Simulation summary

crystal; space group; method; result; measured
NaWCl6; C2/c, #15; r2SCAN+U+rVV10 shifted to the HSE06 gap; "real part of the refractive index for E ∥ b at 589 nm 2.35; index of refraction at 589 nm for light polarized 10° from the c-axis 2.39; principal refractive index at 589 nm (axis close to the bc-plane normal) 2.61"; -
C6H14F4HfN2O2; C2/c; r2SCAN+rVV10 shifted to the HSE06 gap; "refractive index at 589 nm for light polarized at 20° to a 1.55; real part of the refractive index for E ∥ b at 589 nm 1.57; index of refraction at 589 nm for light polarized 30° from the c-axis 1.63"; -
LiEuPS4; I41/acd; r2SCAN shifted to the HSE06 gap; "n(E ⊥ c) at 589 nm 2.17; refractive index along the c axis at 589 nm 2.20"; -
BaUTiO6; P21/c; r2SCAN shifted to the HSE06 gap; "real part of the refractive index for E ∥ b at 589 nm 2.00; n(589 nm) nearly ⊥ ab 2.03; refractive index at 589 nm for light polarized at 9° to a 2.09"; -
CsKRhCl6; P312, #149; r2SCAN+rVV10 shifted to the HSE06 gap; "n(E ⊥ c) at 589 nm 2.00; refractive index along the c axis at 589 nm 2.43"; -
Ba2Al2O5; Imma; r2SCAN shifted to the HSE06 gap; "refractive index for 589 nm light polarised parallel to the a-axis 1.90; real part of the refractive index for E ∥ b at 589 nm 1.93; refractive index along the c axis at 589 nm 1.91"; -
Li5CrF8; Cmmm, #65; r2SCAN+U shifted to the HSE06 gap; "refractive index for 589 nm light polarised parallel to the a-axis 1.43; real part of the refractive index for E ∥ b at 589 nm 1.43; refractive index along the c axis at 589 nm 1.45"; -
C2H18MnN2O12S2; P-1, #2; r2SCAN+U+rVV10 shifted to the HSE06 gap; "n(589 nm) at 17° from the b axis 1.55; refractive index at 589 nm for light polarized at 43° to a 1.56; index of refraction at 589 nm for light polarized 28° from the c-axis 1.57"; -
AuAlS2; R-3m, #166; r2SCAN shifted to the HSE06 gap; "n(E ⊥ c) at 589 nm 2.69; refractive index along the c axis at 589 nm 2.97"; -
double perovskite LiSr2ReO6; I4/m, #87; r2SCAN shifted to the HSE06 gap; "n(E ⊥ c) at 589 nm 2.34; refractive index along the c axis at 589 nm 2.33"; -
CaNbSbO6; P-31c; r2SCAN shifted to the HSE06 gap; "n(E ⊥ c) at 589 nm 2.06; refractive index along the c axis at 589 nm 1.91"; -
Bi3GaS6; Cmc21, #36; r2SCAN+rVV10 shifted to the HSE06 gap; "refractive index for 589 nm light polarised parallel to the a-axis 3.88; real part of the refractive index for E ∥ b at 589 nm 3.80; refractive index along the c axis at 589 nm 3.86"; -
TlMnPuS3; P21/m, #11; r2SCAN+rVV10 shifted to the HSE06 gap; "refractive index at 589 nm for light polarized at 37° to a 2.36; index of refraction at 589 nm for light polarized 50° from the c-axis 2.66; real part of the refractive index for E ∥ b at 589 nm 2.68"; -
KLiI2; Cmcm; r2SCAN+rVV10 shifted to the HSE06 gap; "refractive index for 589 nm light polarised parallel to the a-axis 1.83; real part of the refractive index for E ∥ b at 589 nm 1.84; refractive index along the c axis at 589 nm 1.83"; -
C11H21NO4; P21, #4; r2SCAN+rVV10 shifted to the HSE06 gap; "refractive index at 589 nm for light polarized at 9° to a 1.58; real part of the refractive index for E ∥ b at 589 nm 1.61; n(589 nm) nearly ⊥ ab 1.61"; -
AcMoO3; Imma, #74; r2SCAN+U shifted to the HSE06 gap; "refractive index for 589 nm light polarised parallel to the a-axis 2.40; real part of the refractive index for E ∥ b at 589 nm 2.39; refractive index along the c axis at 589 nm 2.42"; -
SnSe (stannous selenide); I4/m, #87; r2SCAN+rVV10 shifted to the HSE06 gap; "n(E ⊥ c) at 589 nm 4.00; refractive index along the c axis at 589 nm 3.35"; "SnSe (Pnma): refractive index = 3.8 (at 589 nm); SnSe (orthorhombic distorted rock salt, Pnma): refractive index = 3.9 (300 K)"
KNa2CuH4; I-4, #82; r2SCAN shifted to the HSE06 gap; "n(E ⊥ c) at 589 nm 2.01; refractive index along the c axis at 589 nm 2.05"; -
CsHgCrBr6; P312, #149; r2SCAN+U+rVV10 shifted to the HSE06 gap; "n(E ⊥ c) at 589 nm 2.01; refractive index along the c axis at 589 nm 1.94"; -
MgPo(BO3)2; R-3; r2SCAN shifted to the HSE06 gap + SOC; "n(E ⊥ c) at 589 nm 2.19; refractive index along the c axis at 589 nm 2.06"; -
ordered KZnAs0.5P0.5; P-6m2, #187; r2SCAN+rVV10 shifted to the HSE06 gap; "n(E ⊥ c) at 589 nm 3.49; refractive index along the c axis at 589 nm 2.35"; -
C22H20N6NiS4; P-1; r2SCAN+rVV10 shifted to the HSE06 gap; "index of refraction at 589 nm for light polarized 35° from the c-axis 1.75; n(589 nm) at 35° from the b axis 2.28; index of refraction at 589 nm for light polarized 57° from the c-axis 2.43"; -
C12H14ClN5O4; P-1, #2; r2SCAN+rVV10 shifted to the HSE06 gap; "index of refraction at 589 nm for light polarized 44° from the c-axis 1.55; n(589 nm) at 34° from the b axis 1.83; refractive index at 589 nm for light polarized at 38° to a 1.94"; -
Li2CeBr6; P-31m, #162; r2SCAN+rVV10 shifted to the HSE06 gap; "n(E ⊥ c) at 589 nm 2.16; refractive index along the c axis at 589 nm 2.06"; -